Simulation summary

Formula & Symmetry & System & Functional & Remark & Surface energy [J/m2] & experiment \\
\hline
trigonal InGeGaTe$_{3}$(11-20) surface & P3m1 & 8.4 Å film & WC & doubtful: it includes the strain energy of another functional's geometry & 0.3 & - \\
gamma-MoNi$_{3}$(001) surface & - & 8.8 Å film & EAM (force field) & - & 2.2 & - \\
MoSi2-type Au$_{2}$Al(101) surface & - & 6.2 Å film & vdW-DF & doubtful: it includes the strain energy of another functional's geometry & 1.0 & - \\
TiCu2Al4 & R3m & (11-20) surface, 7.0 Å film & EAM (force field) & - & 1.3 & - \\
cubic Rb$_{2}$OsF$_{6}$ (rubidium osmium fluoride) & Fm-3m & (111) face, 14.9 Å film & DFT (r2SCAN) & doubtful: the cells may be in different spin or electronic states, so their differences needn't come from the stated change & 0.0 & - \\
K2NaRhF6 & Fm-3m & (110) surface, 11.8 Å film & DFT (r2SCAN) & - & 0.5 & - \\
hexagonal Hf$_{2}$IrAl$_{3}$ intermetallic & P6$_{3}$/mmc & (10-10) face, 13.5 Å film & DFT (r2SCAN) & - & 1.8 & - \\
TiNiSi-type TiPtGe(001) surface & - & 3.7 Å film & DFT (PBEsol) & - & 1.9 & - \\
monoclinic V$_{5}$Mo$_{7}$ intermetallic & C2/m & (100) face, 6.5 Å film & hybrid DFT (HSE06) & doubtful: it includes the strain energy of another functional's geometry & 3.3 & - \\
orthorhombic BaIrP (barium iridium phosphide) & Cmce & (001) face, 11.5 Å film & r2SCAN+SOC & doubtful: it includes the strain energy of another functional's geometry & 1.4 & - \\
tetragonal Au$_{2}$AgZn intermetallic & P4/mmm & (110) face, 6.3 Å film & DFT (r2SCAN) & - & 1.0 & - \\
tetragonal Ba$_{5}$Ga intermetallic & P4/mmm & (110) face, 11.7 Å film & r2SCAN+SOC & doubtful: it includes the strain energy of another functional's geometry & 0.4 & - \\
cubic LiNbFeSn intermetallic & F-43m & (110) face, 8.6 Å film & DFT (r2SCAN) & - & 1.4 & - \\
orthorhombic In$_{3}$P$_{2}$As(100) surface & Pmn2$_{1}$ & 8.4 Å film & DFT (r2SCAN) & - & 0.6 & - \\
tetragonal Nb$_{2}$MoNi intermetallic & P4/mmm & (110) face, 4.5 Å film & vdW-DF-C09 & doubtful: it includes the strain energy of another functional's geometry & 2.7 & - \\
2H-silver(10-11) surface & - & 10.9 Å film & BLYP & doubtful: it includes the strain energy of another functional's geometry & 0.5 & Ag (Fm-3m): mean surface energy 1.14 J/m² (crystal-vapor) \\
tetragonal Ta$_{8}$Zn intermetallic & I4/mmm & (110) face, 13.6 Å film & hybrid DFT (HSE06) & doubtful: it includes the strain energy of another functional's geometry & 2.8 & - \\
Y5CuIn4 & P4/mmm & (110) surface, 9.9 Å film & DFT (PBEsol) & - & 1.0 & - \\
tetragonal Ta$_{2}$Ru intermetallic & P4/mmm & (110) face, 9.0 Å film & HISS+SOC & doubtful: it includes the strain energy of another functional's geometry & 2.9 & - \\
monoclinic TiVS$_{3}$ (titanium vanadium sulfide) & P2$_{1}$/m & (100) face, 11.4 Å film & DFT (r2SCAN) & doubtful & 0.6 & - \\
cubic Pd$_{2}$P (palladium phosphide) & Fm-3m & (111) face, 9.8 Å film & r2SCAN+D3(BJ)-ATM & - & 1.0 & - \\
CaSiN2 & I-42d & (110) surface, 9.2 Å film & DFT (r2SCAN) & - & 1.6 & - \\
orthorhombic dimolybdenum carbide(010) surface & Pnnm & 7.8 Å film & r2SCAN+SOC & doubtful: it includes the strain energy of another functional's geometry & 3.1 & - \\
orthorhombic PdAg$_{2}$ intermetallic & Pnma & (001) face, 4.5 Å film & EAM (force field) & - & 1.1 & - \\
monoclinic ScCuSSe(100) surface & C2/m & 12.4 Å film & HISS & doubtful: it includes the strain energy of another functional's geometry & 0.3 & - \\
orthorhombic Ni$_{5}$Ga$_{6}$ intermetallic & Immm & (001) face, 17.8 Å film & vdW-DF-C09 & doubtful: it includes the strain energy of another functional's geometry & 1.6 & - \\
monoclinic molybdenum diarsenide(010) surface & C2/m & 4.9 Å film & DFT-LDA & doubtful: it includes the strain energy of another functional's geometry & 1.8 & - \\
rhombohedral ZrV$_{3}$C$_{4}$ (zirconium vanadium carbide) & R-3m & (11-20) face, 6.0 Å film & r2SCAN+SOC & doubtful: it includes the strain energy of another functional's geometry & 2.9 & - \\
monoclinic Pb$_{5}$SnTe$_{6}$ (lead tin telluride) & C2/m & (010) face, 20.4 Å film & DFT (PBEsol) & - & 0.4 & - \\
orthorhombic ZrPdSn intermetallic & Pnma & (010) face, 6.8 Å film & hybrid DFT (HSE06) & doubtful: it includes the strain energy of another functional's geometry & 1.6 & - \\
tetragonal Pb$_{2}$SSe(110) surface & I4$_{1}$/amd & 10.6 Å film & HISS+SOC & doubtful: it includes the strain energy of another functional's geometry & 0.5 & - \\
KGaPo2 & I4/mcm & (101) surface, 8.2 Å film & WC & doubtful: it includes the strain energy of another functional's geometry & 0.3 & - \\